Fe4Mn (space group C2/m, #12), +3.6% biaxial strain parallel to (001)
functional: optB88-vdW
net spin moment: 1.9 μ_B/atom

PbCO3 (space group Pmmn, #59), under an applied pressure of 8 GPa
functional: r²SCAN+rVV10
lattice constant a: 4.810 angstrom
lattice parameter b: 5.158 angstrom
lattice parameter c: 4.436 angstrom
theoretical density: 8.064 g cm⁻³
average nearest-neighbor distance ⟨d_NN⟩: 1.550 angstrom
minimum first-shell distance around C: 1.283 angstrom
experiment: PbCO3 (cerussite, Pnma) at ambient pressure: density = 6.6 g/cm³ (average for mineral)

Ge2Sn3C3 (space group Pm, #6), +1.5% uniaxial strain parallel to [100]
functional: DFT-HSE06
theoretical bandgap energy: 0.0 eV

C8H8O2Te2 (space group P-1, #2), +1% equibiaxial strain in (001), other strain components zero
functional: HSE06+D3
theoretical bandgap energy: 1.2 eV

In2Co2Ir2FeMn (space group P-4m2, #115)
functional: PET-OMat-S (machine-learned potential)
elastic stiffness coefficient c44: 83.33 GPa
Poisson's ratio (Voigt–Reuss–Hill average): 0.362
longitudinal sound velocity v_l (polycrystalline): 4.379 km s⁻¹
S-wave velocity of the polycrystalline material: 2.035 km s⁻¹
θ_D^el: 278.4 K

BaCuSb (space group P63/mmc), +1.5% biaxial strain in the (10-10) plane
functional: DFT-PBEsol
remark: doubtful
lattice parameter c: 9.551 angstrom
ε_⊥ (normal to the (10-10) plane): -1.003 %
experiment: unstrained BaCuSb (BeZrSi type, P63/mmc): a = 4.614, c = 9.412 Å

Ga2Sb4N3P3 (space group P3m1, #156)
functional: HSEsol
average volume per atom: 20 Å3/atom

Ga2In3P4As (space group I-4m2, #119)
functional: GFN1-xTB (tight binding)
average volume per atom: 25 Å3/atom